First-principles data

33R-carborundum, -1% biaxial strain in the (11-20) plane by DD-r2SCANH => calculated smallest valence-to-conduction band gap at the same k-point 4.414 eV; vs measured: unstrained SiC (3C, F-43m): smallest direct gap = 6.0 eV (298 K)